Relaxed structures from a DFT study of Mo on Ga's site in Ga2O3 (C2/m)

They can include metastable forms and reference structures, such as a clean host or a free molecule. Learned potentials proposed many of the starting structures, and made any amorphous part.

A periodic cell (Ga67MoO102, net moment 3 μB), relaxed in HSE06:
170
Lattice="-3.3507 -4.5598 -11.2842 -1.3888 -12.1593 5.641 -10.8679 6.0797 -5.6454" pbc="T T T"
Ga -13.518 1.517 -15.266
O -13.058 -4.564 -13.499
O -13.068 -1.52 -13.495
O -13.056 1.523 -13.492
Ga -10.178 -3.047 -12.952
Ga -10.18 -0.011 -12.952
O -9.186 -4.564 -12.665
O -9.191 -1.529 -12.659
Ga -13.403 -6.083 -12.341
Ga -13.401 -3.044 -12.34
Ga -13.4 0.002 -12.335
O -11.516 -6.085 -11.659
O -11.52 -3.039 -11.657
O -11.52 -0.004 -11.651
O -5.387 -4.561 -11.646
O -13.569 -7.604 -10.934
O -7.44 -6.079 -10.927
O -13.57 -4.559 -10.937
O -7.441 -3.045 -10.922
O -13.57 -1.519 -10.93
Ga -11.69 -10.652 -10.252
Ga -11.688 -4.551 -10.256
Ga -11.683 -7.601 -10.245
Ga -5.553 -6.079 -10.233
Ga -5.546 -3.041 -10.24
Ga -11.686 -1.515 -10.243
Ga -11.686 1.521 -10.24
O -9.769 -7.601 -9.901
O -3.64 -6.081 -9.912
O -9.782 -4.546 -9.936
O -9.776 -1.516 -9.919
O -9.777 1.515 -9.914
Ga -8.793 -9.139 -9.641
Ga -8.793 -6.064 -9.644
Ga -8.788 -3.034 -9.629
Ga -8.784 -0.001 -9.627
O -12.031 -12.169 -9.085
O -12.049 -9.136 -9.11
O -5.894 -7.599 -9.071
O -12.05 -6.065 -9.111
O -5.883 -4.556 -9.082
O -12.032 -3.033 -9.088
O -5.888 -1.522 -9.082
O -12.032 0.003 -9.084
O -12.014 3.045 -9.082
O -8.33 -12.193 -7.852
O -8.309 -9.222 -7.884
O -8.31 -5.979 -7.886
O -8.33 -3.008 -7.856
O -8.326 0.011 -7.853
Ga -5.437 -10.645 -7.305
Ga -11.616 -9.145 -7.332
Ga -5.401 -7.6 -7.305
Ga -11.618 -6.055 -7.333
Ga -5.438 -4.556 -7.306
Ga -11.574 -3.03 -7.313
Ga -5.437 -1.519 -7.307
Ga -11.573 0.005 -7.309
Ga -11.57 3.041 -7.304
O -10.685 -7.6 -7.091
O -4.445 -12.164 -7.02
O -10.593 -10.644 -7.023
O -4.439 -9.131 -7.02
O -4.437 -6.068 -7.019
O -10.595 -4.555 -7.026
O -4.448 -3.036 -7.016
O -10.584 -1.513 -7.022
O -10.582 1.522 -7.018
O -10.578 4.559 -7.023
Ga -8.667 -13.7 -6.687
Ga -8.671 -10.689 -6.689
Ga -8.673 -4.511 -6.693
Ga -2.544 -3.04 -6.684
Ga -8.671 -1.5 -6.692
Ga -8.67 1.523 -6.689
Mo -8.669 -7.6 -6.649
O -6.774 -13.688 -6.005
O -6.766 -10.658 -5.999
O -12.92 -9.129 -6.002
O -6.691 -7.6 -5.959
O -12.92 -6.069 -6.001
O -6.768 -4.543 -6.003
O -6.777 -1.512 -6.009
O -6.779 1.519 -6.005
O -8.829 -12.177 -5.282
O -2.702 -4.558 -5.279
O -8.831 -3.023 -5.287
O -2.7 -1.518 -5.277
O -8.833 0.004 -5.285
O -8.832 3.036 -5.283
O -8.814 -9.203 -5.247
O -8.815 -5.997 -5.249
Ga -6.929 -12.167 -4.598
Ga -6.913 -9.139 -4.573
Ga -13.063 -7.598 -4.604
Ga -6.916 -6.062 -4.574
Ga -6.934 -3.034 -4.603
Ga -6.941 0 -4.6
Ga -6.946 3.034 -4.598
O -5.023 -15.201 -4.27
O -5.017 -12.166 -4.267
O -5.011 -9.128 -4.254
O -11.136 -7.599 -4.302
O -5.014 -6.075 -4.255
O -11.165 -4.552 -4.275
O -5.023 -3.035 -4.269
O -11.16 -1.518 -4.278
O -5.031 -0.001 -4.269
O -11.161 1.521 -4.274
Ga -4.031 -13.685 -3.978
Ga -4.025 -10.65 -3.976
Ga -10.177 -9.131 -3.973
Ga -4.032 -7.601 -3.978
Ga -10.178 -6.066 -3.974
Ga -4.033 -4.552 -3.975
Ga -10.172 -3.036 -3.988
Ga -4.038 -1.516 -3.978
Ga -10.174 0.001 -3.986
Ga -10.171 3.039 -3.985
O -7.264 -10.655 -3.428
O -7.285 -7.6 -3.438
O -7.266 -4.545 -3.432
O -7.281 -1.52 -3.445
O -7.287 1.515 -3.441
O -3.576 -13.681 -2.202
O -3.578 -10.643 -2.199
O -9.717 -9.119 -2.204
O -3.581 -7.599 -2.202
O -9.716 -6.08 -2.206
O -3.577 -4.556 -2.202
O -9.713 -3.042 -2.215
O -3.577 -1.522 -2.206
O -3.582 1.508 -2.206
Ga -6.821 -10.642 -1.653
Ga -6.827 -7.598 -1.662
Ga -6.82 -4.555 -1.658
Ga -6.826 -1.522 -1.671
O -5.835 -12.162 -1.367
O -5.838 -9.118 -1.372
O -5.836 -6.079 -1.378
O -11.965 -4.562 -1.378
O -5.833 -3.036 -1.366
Ga -10.054 -4.558 -1.051
Ga -3.931 -12.161 -1.04
Ga -3.927 -9.119 -1.045
Ga -10.059 -7.599 -1.049
Ga -3.924 -6.079 -1.048
Ga -3.923 -3.039 -1.045
Ga -3.924 -0.007 -1.047
O -2.042 -9.114 -0.362
O -8.171 -7.605 -0.369
O -2.041 -6.077 -0.362
O -8.166 -4.56 -0.371
O -2.038 -3.038 -0.356
O -4.096 -10.635 0.366
O -4.093 -7.598 0.364
O -10.224 -6.089 0.352
O -4.091 -4.56 0.358
Ga -2.208 -10.636 1.047
Ga -2.204 -7.6 1.045
Ga -2.206 -4.561 1.051
O -6.425 -9.126 1.369
O -6.432 -6.096 1.351
Ga -5.434 -10.641 1.663
Ga -5.436 -7.607 1.658
O -2.533 -12.162 2.203
O -2.546 -9.119 2.205
O -2.536 -6.083 2.203
Ga -2.087 -12.16 3.98
Ga -2.084 -9.122 3.978

A periodic cell (Ga67MoO102, charge +2, net moment 1 μB), relaxed in HSE06:
170
Lattice="-3.3507 -4.5598 -11.2842 -1.3888 -12.1593 5.641 -10.8679 6.0797 -5.6454" pbc="T T T"
Ga -13.522 1.518 -15.267
O -13.063 -4.559 -13.487
O -13.075 -1.517 -13.493
O -13.051 1.527 -13.494
Ga -10.169 -0.014 -12.952
Ga -10.169 -3.043 -12.945
O -9.176 -1.525 -12.657
O -9.184 -4.564 -12.648
Ga -13.413 -6.074 -12.33
Ga -13.386 -3.041 -12.333
Ga -13.382 0.006 -12.337
O -11.505 0.004 -11.652
O -11.513 -6.08 -11.636
O -5.388 -4.568 -11.649
O -11.51 -3.04 -11.645
O -7.431 -6.088 -10.952
O -13.576 -7.599 -10.917
O -13.564 -4.565 -10.919
O -7.438 -3.049 -10.928
O -13.562 -1.519 -10.929
Ga -11.697 -7.596 -10.257
Ga -5.543 -6.083 -10.264
Ga -11.682 -10.645 -10.249
Ga -11.683 -4.552 -10.243
Ga -5.56 -3.061 -10.234
Ga -11.676 -1.521 -10.237
Ga -11.682 1.515 -10.233
O -9.776 -7.6 -9.888
O -3.643 -6.084 -9.907
O -9.768 -4.55 -9.897
O -9.765 -1.519 -9.911
O -9.761 1.522 -9.932
Ga -8.793 -9.129 -9.725
Ga -8.793 -6.07 -9.726
Ga -8.77 -3.03 -9.625
Ga -8.787 0 -9.612
O -12.013 -12.155 -9.085
O -11.998 -9.109 -9.079
O -5.922 -7.604 -9.099
O -12.002 -6.089 -9.075
O -5.923 -4.586 -9.078
O -12.019 -3.042 -9.079
O -5.909 -1.544 -9.072
O -12.014 0 -9.082
O -12.006 3.04 -9.085
O -8.32 -12.173 -7.852
O -8.388 -9.093 -7.875
O -8.389 -6.105 -7.874
O -8.321 -3.026 -7.844
O -8.315 0.014 -7.846
Ga -5.34 -7.6 -7.377
Ga -5.441 -13.677 -7.305
Ga -5.44 -10.641 -7.312
Ga -11.618 -9.165 -7.311
Ga -11.62 -6.034 -7.308
Ga -5.444 -4.563 -7.31
Ga -11.569 -3.024 -7.306
Ga -5.449 -1.529 -7.299
Ga -11.558 0.007 -7.306
Ga -11.554 3.044 -7.309
O -4.459 -12.154 -7.009
O -10.565 -10.637 -7.028
O -4.443 -9.128 -7.002
O -10.545 -7.599 -6.982
O -4.441 -6.071 -7.006
O -10.572 -4.561 -7.022
O -4.462 -3.049 -7.01
O -10.572 -1.515 -7.012
O -10.567 1.526 -7.021
O -10.566 4.566 -7.028
Ga -8.658 -13.712 -6.698
Ga -8.68 -10.732 -6.654
Mo -8.654 -7.599 -6.722
Ga -2.55 -3.039 -6.691
Ga -8.667 -1.487 -6.687
Ga -8.662 1.531 -6.684
Ga -8.687 -4.467 -6.649
O -6.825 -7.596 -6.134
O -6.783 -13.678 -6.003
O -6.802 -10.599 -6.016
O -12.904 -9.109 -6.006
O -12.909 -6.09 -6.005
O -6.805 -4.6 -6.013
O -6.787 -1.526 -5.997
O -6.781 1.523 -5.997
O -8.828 -12.166 -5.272
O -8.844 -9.118 -5.307
O -8.849 -6.079 -5.306
O -2.693 -4.557 -5.286
O -8.836 -3.032 -5.265
O -2.705 -1.524 -5.284
O -8.831 0.007 -5.277
O -8.822 3.049 -5.287
Ga -6.944 -12.202 -4.58
Ga -13.086 -7.597 -4.588
Ga -6.947 -3.003 -4.582
Ga -6.949 0.015 -4.585
Ga -6.935 3.041 -4.595
Ga -6.92 -9.191 -4.541
Ga -6.921 -6.016 -4.544
O -5.042 -15.209 -4.267
O -5.042 -12.161 -4.272
O -5.031 -9.125 -4.291
O -11.15 -7.594 -4.308
O -5.032 -6.085 -4.295
O -11.158 -4.55 -4.287
O -5.043 -3.048 -4.276
O -11.169 -1.508 -4.266
O -5.039 -0.002 -4.275
O -11.161 1.526 -4.266
Ga -4.058 -13.686 -3.98
Ga -4.038 -10.65 -3.982
Ga -10.196 -9.117 -3.96
Ga -4.034 -7.605 -3.993
Ga -10.201 -6.068 -3.957
Ga -4.037 -4.561 -4
Ga -10.187 -3.024 -3.964
Ga -4.054 -1.523 -3.996
Ga -10.171 0.006 -3.977
Ga -10.158 3.04 -3.99
O -7.267 -7.601 -3.5
O -7.303 -10.671 -3.427
O -7.304 -4.534 -3.43
O -7.293 -1.506 -3.429
O -7.286 1.53 -3.431
O -3.587 -13.683 -2.208
O -3.581 -10.65 -2.21
O -9.693 -9.109 -2.211
O -3.588 -7.609 -2.22
O -9.697 -6.073 -2.208
O -3.584 -4.57 -2.228
O -9.716 -3.035 -2.197
O -3.578 -1.526 -2.227
O -3.574 1.508 -2.218
Ga -6.833 -7.601 -1.686
Ga -6.83 -4.551 -1.654
Ga -6.83 -1.516 -1.661
Ga -6.831 -10.651 -1.645
O -5.847 -12.17 -1.377
O -5.845 -9.122 -1.411
O -5.846 -6.08 -1.404
O -11.967 -4.556 -1.38
O -5.838 -3.037 -1.362
Ga -3.928 -9.126 -1.056
Ga -3.923 -6.091 -1.074
Ga -3.912 -3.046 -1.089
Ga -3.918 -0.008 -1.071
Ga -3.941 -12.165 -1.049
Ga -10.05 -7.593 -1.041
Ga -10.062 -4.553 -1.042
O -2.04 -9.123 -0.365
O -8.161 -7.592 -0.377
O -2.038 -6.078 -0.369
O -8.164 -4.555 -0.353
O -2.034 -3.043 -0.375
O -4.091 -7.599 0.346
O -4.084 -4.562 0.326
O -4.092 -10.645 0.352
O -10.215 -6.073 0.362
Ga -2.209 -7.593 1.044
Ga -2.192 -4.566 1.018
Ga -2.214 -10.627 1.052
O -6.414 -9.124 1.359
O -6.414 -6.089 1.372
Ga -5.433 -10.647 1.651
Ga -5.421 -7.613 1.651
O -2.531 -12.154 2.201
O -2.55 -9.111 2.204
O -2.571 -6.063 2.203
Ga -2.084 -12.156 3.98

A periodic cell (Ga67MoO102, charge +3), relaxed in HSE06:
170
Lattice="-3.3507 -4.5598 -11.2842 -1.3888 -12.1593 5.641 -10.8679 6.0797 -5.6454" pbc="T T T"
Ga -13.503 1.528 -15.274
O -13.05 -4.565 -13.479
O -13.04 -1.504 -13.508
O -13.011 1.553 -13.5
Ga -10.143 -3.049 -12.99
Ga -10.16 -0.038 -12.96
O -9.169 -1.538 -12.663
O -9.189 -4.571 -12.636
Ga -13.396 -3.014 -12.372
Ga -13.423 -6.077 -12.333
Ga -13.362 0.016 -12.35
O -11.498 -3.021 -11.695
O -11.497 0.006 -11.651
O -11.495 -6.089 -11.6
O -5.387 -4.556 -11.643
O -13.544 -7.588 -10.906
O -7.438 -6.076 -10.921
O -13.532 -4.588 -10.896
O -7.45 -3.054 -10.921
O -13.54 -1.526 -10.936
Ga -11.646 -7.718 -10.412
Ga -11.646 -4.456 -10.403
Ga -11.676 -10.691 -10.27
Ga -11.672 -1.487 -10.254
Ga -5.54 -6.07 -10.229
Ga -5.56 -3.042 -10.232
Ga -11.674 1.499 -10.223
O -9.816 -7.591 -9.874
O -3.63 -6.067 -9.913
O -9.815 -4.572 -9.873
O -9.774 -1.522 -9.913
O -9.768 1.527 -9.921
Ga -8.779 -6.082 -9.667
Ga -8.79 -9.12 -9.631
Ga -8.789 -3.041 -9.63
Ga -8.781 0.002 -9.625
O -12.019 -12.177 -9.09
O -12.025 -9.123 -9.128
O -5.905 -7.572 -9.054
O -5.903 -4.56 -9.065
O -12.024 -3.049 -9.115
O -5.922 -1.527 -9.082
O -12.027 -0.002 -9.07
O -12.04 3 -9.036
O -12.06 -6.082 -8.944
O -8.33 -12.15 -7.849
O -8.363 -9.096 -7.846
O -8.517 -6.079 -7.835
O -8.369 -3.061 -7.841
O -8.335 -0.012 -7.847
Ga -11.686 -9.253 -7.356
Ga -5.44 -13.651 -7.257
Ga -5.439 -10.62 -7.29
Ga -5.36 -7.582 -7.309
Mo -11.471 -6.082 -7.315
Ga -5.367 -4.551 -7.316
Ga -11.697 -2.913 -7.342
Ga -5.483 -1.533 -7.313
Ga -11.572 0.032 -7.293
Ga -11.562 3.04 -7.258
O -10.648 -7.628 -7.05
O -4.451 -12.138 -6.987
O -10.589 -10.653 -7.027
O -4.424 -9.118 -7
O -4.389 -6.062 -7.016
O -10.65 -4.536 -7.042
O -4.429 -3.011 -7.012
O -10.603 -1.51 -7.012
O -10.571 1.528 -7
O -10.578 4.569 -7.049
Ga -8.656 -13.677 -6.695
Ga -8.666 -10.641 -6.69
Ga -8.516 -7.618 -6.659
Ga -8.521 -4.542 -6.654
Ga -2.536 -3.028 -6.683
Ga -8.686 -1.518 -6.683
Ga -8.667 1.519 -6.7
O -12.799 -6.08 -6.186
O -6.789 -13.674 -5.987
O -6.783 -10.614 -6.001
O -12.908 -9.094 -5.992
O -6.713 -7.568 -6.01
O -6.715 -4.582 -6.014
O -6.798 -1.549 -5.999
O -6.797 1.517 -6.011
O -8.835 -12.145 -5.287
O -8.825 -9.075 -5.302
O -8.841 -6.078 -5.312
O -2.675 -4.539 -5.283
O -8.83 -3.081 -5.29
O -2.653 -1.462 -5.269
O -8.838 -0.02 -5.281
O -8.829 3.046 -5.301
Ga -6.954 -12.162 -4.589
Ga -6.915 -9.132 -4.582
Ga -6.882 -6.087 -4.579
Ga -6.915 -3.03 -4.585
Ga -6.954 -0.009 -4.605
Ga -6.94 3.025 -4.614
Ga -13.094 -7.677 -4.481
O -11.169 -7.59 -4.35
O -5.027 -15.198 -4.272
O -5.035 -12.16 -4.257
O -5.008 -9.12 -4.262
O -4.985 -6.085 -4.26
O -11.17 -4.56 -4.334
O -5.003 -3.039 -4.271
O -11.165 -1.519 -4.262
O -5.034 -0.006 -4.279
O -11.16 1.528 -4.252
Ga -4.049 -13.681 -3.975
Ga -4.038 -10.644 -3.975
Ga -10.168 -9.113 -3.999
Ga -4 -7.608 -3.976
Ga -10.171 -6.078 -3.982
Ga -4.009 -4.558 -3.975
Ga -10.173 -3.037 -3.985
Ga -4.037 -1.512 -3.974
Ga -10.172 0.005 -3.974
Ga -10.159 3.048 -3.996
O -7.268 -7.6 -3.451
O -7.261 -4.566 -3.462
O -7.285 1.51 -3.458
O -7.304 -10.635 -3.447
O -7.287 -1.529 -3.432
O -3.576 -13.65 -2.193
O -3.582 -10.661 -2.188
O -9.716 -9.117 -2.228
O -3.531 -7.622 -2.198
O -9.721 -6.089 -2.226
O -3.573 -4.561 -2.195
O -9.723 -3.042 -2.204
O -3.567 -1.518 -2.203
O -3.568 1.516 -2.212
Ga -6.869 -10.625 -1.675
Ga -6.815 -7.608 -1.671
Ga -6.78 -4.579 -1.699
Ga -6.812 -1.529 -1.669
O -5.907 -12.16 -1.376
O -5.837 -9.135 -1.379
O -5.814 -6.098 -1.385
O -11.973 -4.546 -1.399
O -5.837 -3.046 -1.35
Ga -4.061 -12.156 -1.064
Ga -10.055 -7.613 -1.06
Ga -10.071 -4.581 -1.079
Ga -3.942 -9.119 -1.038
Ga -3.911 -6.085 -1.046
Ga -3.914 -3.043 -1.047
Ga -3.918 0.004 -1.048
O -8.162 -7.606 -0.38
O -8.153 -4.591 -0.423
O -2.052 -9.139 -0.336
O -2.04 -6.072 -0.345
O -2.039 -3.031 -0.335
O -10.21 -6.074 0.337
O -4.05 -10.688 0.372
O -4.085 -7.608 0.365
O -4.095 -4.545 0.372
Ga -2.21 -7.546 1.072
Ga -2.209 -4.534 1.07
Ga -2.232 -10.539 1.166
O -6.411 -9.127 1.355
O -6.424 -6.079 1.363
Ga -5.439 -10.647 1.661
Ga -5.433 -7.601 1.66
O -2.489 -12.149 2.171
O -2.556 -6.048 2.225
O -2.565 -9.057 2.253
Ga -2.09 -12.151 3.989

A periodic cell (Ga67MoO102, charge +2, net moment 1 μB), relaxed in HSE06:
170
Lattice="-3.3507 -4.5598 -11.2842 -1.3888 -12.1593 5.641 -10.8679 6.0797 -5.6454" pbc="T T T"
Ga -13.503 1.53 -15.27
O -13.059 -4.557 -13.492
O -13.05 -1.506 -13.504
O -13.025 1.544 -13.495
Ga -10.151 -3.045 -12.983
Ga -10.17 -0.025 -12.958
O -9.184 -4.567 -12.657
O -9.175 -1.53 -12.666
Ga -13.404 -3.02 -12.362
Ga -13.413 -6.075 -12.346
Ga -13.379 0.012 -12.344
O -11.498 -6.085 -11.654
O -11.502 -3.027 -11.688
O -11.505 0.003 -11.651
O -5.385 -4.552 -11.633
O -13.546 -7.594 -10.924
O -7.436 -6.074 -10.921
O -13.541 -4.57 -10.919
O -7.442 -3.043 -10.922
O -13.55 -1.523 -10.933
Ga -11.643 -7.679 -10.386
Ga -11.644 -4.487 -10.381
Ga -11.675 -10.673 -10.261
Ga -11.676 -1.497 -10.25
Ga -5.545 -6.068 -10.226
Ga -5.549 -3.035 -10.23
Ga -11.675 1.507 -10.23
O -9.789 -7.595 -9.904
O -3.631 -6.065 -9.912
O -9.789 -4.566 -9.904
O -9.772 -1.519 -9.919
O -9.768 1.523 -9.918
Ga -8.785 -9.121 -9.633
Ga -8.776 -6.081 -9.647
Ga -8.786 -3.039 -9.636
Ga -8.779 0.001 -9.628
O -12.021 -12.17 -9.09
O -12.016 -9.117 -9.12
O -5.898 -7.58 -9.064
O -12.022 -6.083 -9.112
O -5.892 -4.55 -9.067
O -12.017 -3.051 -9.112
O -5.911 -1.519 -9.082
O -12.025 -0.001 -9.076
O -12.034 3.012 -9.047
O -8.33 -0.011 -7.851
O -8.326 -12.151 -7.849
O -8.372 -9.098 -7.846
O -8.398 -6.081 -7.848
O -8.378 -3.062 -7.847
Mo -11.689 -6.083 -7.354
Ga -5.433 -13.659 -7.269
Ga -5.435 -10.623 -7.296
Ga -11.634 -9.203 -7.342
Ga -5.397 -7.581 -7.305
Ga -5.391 -4.546 -7.307
Ga -11.641 -2.963 -7.334
Ga -5.463 -1.526 -7.313
Ga -11.571 0.02 -7.3
Ga -11.56 3.038 -7.271
O -10.667 -7.577 -7.064
O -10.669 -4.587 -7.06
O -4.449 -12.141 -6.993
O -10.586 -10.649 -7.024
O -4.438 -9.111 -7.004
O -4.414 -6.064 -7.013
O -4.421 -3.012 -7.02
O -10.595 -1.514 -7.016
O -10.572 1.521 -7.008
O -10.573 4.562 -7.031
Ga -8.658 -13.675 -6.691
Ga -8.667 -10.638 -6.69
Ga -8.594 -7.6 -6.674
Ga -8.595 -4.563 -6.676
Ga -2.523 -3.032 -6.68
Ga -8.68 -1.523 -6.693
Ga -8.665 1.516 -6.7
O -6.779 -13.671 -5.99
O -6.78 -10.62 -6.004
O -12.902 -9.104 -5.994
O -6.747 -7.585 -6.008
O -12.892 -6.078 -5.992
O -6.746 -4.568 -6.017
O -6.791 -1.543 -6.012
O -6.786 1.515 -6.015
O -8.83 -12.148 -5.287
O -8.836 -9.086 -5.301
O -8.841 -6.08 -5.306
O -2.683 -4.547 -5.281
O -8.842 -3.074 -5.298
O -2.681 -1.493 -5.264
O -8.834 -0.014 -5.287
O -8.826 3.043 -5.295
Ga -6.94 -12.158 -4.594
Ga -6.921 -9.126 -4.596
Ga -6.907 -6.089 -4.592
Ga -6.929 -3.044 -4.605
Ga -6.95 -0.008 -4.61
Ga -6.942 3.032 -4.611
Ga -13.092 -7.646 -4.498
O -5.015 -15.185 -4.256
O -5.007 -9.13 -4.252
O -11.167 -7.597 -4.317
O -5.003 -6.087 -4.266
O -11.168 -4.558 -4.309
O -5.018 -3.047 -4.276
O -11.162 -1.515 -4.267
O -5.034 -0.006 -4.284
O -11.158 1.53 -4.264
O -5.019 -12.158 -4.244
Ga -4.02 -13.674 -3.967
Ga -4.017 -10.644 -3.968
Ga -10.169 -9.117 -3.991
Ga -4.014 -7.607 -3.978
Ga -10.176 -6.079 -3.988
Ga -4.021 -4.563 -3.978
Ga -10.175 -3.036 -3.988
Ga -4.051 -1.522 -3.97
Ga -10.171 0.008 -3.985
Ga -10.162 3.05 -3.993
O -7.273 -4.57 -3.46
O -7.284 -1.532 -3.452
O -7.281 1.512 -3.458
O -7.295 -10.635 -3.45
O -7.27 -7.605 -3.448
O -3.507 -13.638 -2.186
O -3.511 -10.674 -2.184
O -9.712 -9.121 -2.221
O -3.546 -7.616 -2.201
O -9.72 -6.086 -2.224
O -3.575 -4.562 -2.2
O -9.722 -3.041 -2.212
O -3.575 -1.518 -2.202
O -3.576 1.52 -2.206
Ga -6.853 -10.63 -1.677
Ga -6.809 -7.611 -1.671
Ga -6.79 -4.576 -1.697
Ga -6.806 -1.528 -1.688
O -5.871 -12.158 -1.386
O -5.82 -9.138 -1.386
O -5.817 -6.095 -1.384
O -11.969 -4.549 -1.382
O -5.831 -3.047 -1.37
Ga -10.049 -7.609 -1.059
Ga -10.063 -4.573 -1.074
Ga -4.022 -12.156 -1.017
Ga -3.921 -9.119 -1.037
Ga -3.912 -6.083 -1.048
Ga -3.915 -3.042 -1.046
Ga -3.918 0.004 -1.044
O -8.157 -7.606 -0.38
O -2.037 -6.074 -0.352
O -8.152 -4.58 -0.412
O -2.041 -9.132 -0.342
O -2.037 -3.032 -0.344
O -10.208 -6.075 0.343
O -4.075 -10.661 0.378
O -4.084 -7.605 0.364
O -4.089 -4.551 0.367
Ga -2.227 -10.579 1.148
Ga -2.205 -7.564 1.063
Ga -2.204 -4.541 1.061
O -6.416 -9.121 1.358
O -6.42 -6.081 1.361
Ga -5.447 -10.643 1.668
Ga -5.43 -7.601 1.66
O -2.524 -12.153 2.215
O -2.555 -9.077 2.241
O -2.55 -6.057 2.217
Ga -2.083 -12.155 4.006

A periodic cell (Ga67MoO102, charge +3), relaxed in HSE06:
170
Lattice="-3.3507 -4.5598 -11.2842 -1.3888 -12.1593 5.641 -10.8679 6.0797 -5.6454" pbc="T T T"
Ga -13.525 1.515 -15.267
O -13.061 -4.56 -13.48
O -13.08 -1.518 -13.491
O -13.044 1.527 -13.499
Ga -10.162 -3.042 -12.933
Ga -10.153 -0.009 -12.949
O -9.182 -4.568 -12.627
O -9.165 -1.522 -12.646
Ga -13.424 -6.066 -12.321
Ga -13.379 -3.04 -12.331
Ga -13.369 0.01 -12.339
O -5.389 -4.575 -11.652
O -11.489 0.009 -11.654
O -11.515 -6.077 -11.622
O -11.506 -3.041 -11.635
O -7.425 -6.099 -10.973
O -13.589 -7.597 -10.91
O -13.567 -4.567 -10.913
O -7.437 -3.058 -10.923
O -13.554 -1.518 -10.928
Ga -11.729 -7.595 -10.253
Ga -5.535 -6.091 -10.274
Ga -11.691 -10.647 -10.248
Ga -11.693 -4.549 -10.235
Ga -5.565 -3.077 -10.229
Ga -11.671 -1.523 -10.231
Ga -11.676 1.517 -10.235
O -9.794 -7.599 -9.909
O -3.642 -6.088 -9.906
O -9.769 -4.544 -9.867
O -9.76 -1.524 -9.897
O -9.744 1.531 -9.948
Ga -8.829 -9.13 -9.838
Ga -8.828 -6.069 -9.828
Ga -8.757 -3.027 -9.606
Ga -8.804 0.001 -9.586
O -12.004 -12.149 -9.077
O -11.987 -9.111 -9.074
O -5.921 -7.608 -9.108
O -11.995 -6.088 -9.065
O -5.942 -4.604 -9.079
O -12.014 -3.045 -9.069
O -5.919 -1.567 -9.053
O -11.995 0.001 -9.082
O -12 3.038 -9.088
O -8.381 -8.975 -7.924
O -8.387 -6.221 -7.912
O -8.313 -12.18 -7.838
O -8.32 -3.025 -7.82
O -8.305 0.024 -7.833
Ga -5.296 -7.6 -7.404
Ga -5.449 -13.674 -7.3
Ga -5.453 -10.636 -7.321
Ga -11.608 -9.159 -7.306
Ga -11.612 -6.041 -7.299
Ga -5.454 -4.57 -7.315
Ga -11.557 -3.028 -7.299
Ga -5.45 -1.539 -7.28
Ga -11.549 0.007 -7.304
Ga -11.544 3.045 -7.313
O -4.475 -12.146 -7.002
O -10.524 -10.622 -7.032
O -4.44 -9.136 -6.999
O -10.52 -7.599 -6.996
O -4.434 -6.065 -7.003
O -10.54 -4.574 -7.021
O -4.469 -3.063 -7.001
O -10.563 -1.516 -7.002
O -10.558 1.527 -7.022
O -10.56 4.568 -7.03
Mo -8.609 -7.605 -6.799
Ga -8.652 -13.741 -6.696
Ga -2.548 -3.044 -6.697
Ga -8.662 -1.464 -6.674
Ga -8.656 1.544 -6.676
Ga -8.691 -10.806 -6.589
Ga -8.705 -4.403 -6.572
O -6.822 -7.592 -6.169
O -6.79 -13.677 -5.992
O -6.845 -10.552 -6.043
O -12.897 -9.11 -6.01
O -12.906 -6.091 -6.008
O -6.84 -4.635 -6.034
O -6.791 -1.533 -5.981
O -6.778 1.528 -5.99
O -8.844 -9.024 -5.321
O -8.848 -6.149 -5.322
O -2.684 -4.559 -5.292
O -2.705 -1.528 -5.291
O -8.827 0.013 -5.268
O -8.815 3.054 -5.286
O -8.827 -12.178 -5.235
O -8.84 -3.018 -5.226
Ga -13.093 -7.596 -4.589
Ga -6.946 -2.982 -4.553
Ga -6.949 0.028 -4.574
Ga -6.928 3.046 -4.589
Ga -6.951 -12.23 -4.539
Ga -6.916 -9.19 -4.528
Ga -6.919 -6.018 -4.539
O -5.053 -15.216 -4.265
O -5.056 -12.161 -4.275
O -5.033 -9.128 -4.302
O -11.162 -7.589 -4.315
O -5.034 -6.088 -4.305
O -11.15 -4.55 -4.298
O -5.047 -3.053 -4.279
O -11.176 -1.5 -4.257
O -5.04 -0.002 -4.274
O -11.158 1.527 -4.264
Ga -4.075 -13.69 -3.977
Ga -4.045 -10.653 -3.982
Ga -10.202 -9.1 -3.958
Ga -4.033 -7.608 -4.001
Ga -10.206 -6.074 -3.96
Ga -4.034 -4.565 -4.017
Ga -4.056 -1.524 -4.009
Ga -10.169 0.009 -3.969
Ga -10.151 3.04 -3.992
Ga -10.209 -3.018 -3.937
O -7.253 -7.6 -3.5
O -7.309 -10.672 -3.43
O -7.312 -4.533 -3.438
O -7.296 -1.492 -3.415
O -7.279 1.539 -3.419
O -3.594 -13.686 -2.211
O -3.585 -10.654 -2.213
O -9.684 -9.102 -2.215
O -3.59 -7.616 -2.227
O -9.692 -6.069 -2.213
O -3.579 -4.579 -2.246
O -9.72 -3.029 -2.18
O -3.575 -1.53 -2.243
O -3.568 1.498 -2.223
Ga -6.827 -7.6 -1.678
Ga -6.841 -4.549 -1.661
Ga -6.836 -1.514 -1.652
Ga -6.833 -10.652 -1.642
O -5.852 -12.175 -1.38
O -5.844 -9.124 -1.414
O -5.846 -6.072 -1.396
O -11.971 -4.552 -1.381
O -5.839 -3.038 -1.363
Ga -3.942 -12.168 -1.054
Ga -3.925 -9.132 -1.06
Ga -3.914 -6.099 -1.094
Ga -3.899 -3.053 -1.123
Ga -3.91 -0.017 -1.087
Ga -10.046 -7.588 -1.043
Ga -10.069 -4.555 -1.039
O -2.033 -9.129 -0.367
O -8.157 -7.587 -0.372
O -2.036 -6.079 -0.374
O -2.031 -3.047 -0.385
O -8.165 -4.555 -0.349
O -4.09 -10.646 0.347
O -4.088 -7.599 0.342
O -4.076 -4.559 0.3
O -10.217 -6.07 0.36
Ga -2.212 -7.592 1.042
Ga -2.183 -4.569 1.007
Ga -2.215 -10.627 1.052
O -6.406 -9.121 1.366
O -6.413 -6.098 1.394
Ga -5.43 -10.649 1.644
Ga -5.404 -7.619 1.659
O -2.533 -12.152 2.2
O -2.549 -9.11 2.205
O -2.589 -6.055 2.197
Ga -2.082 -12.156 3.977
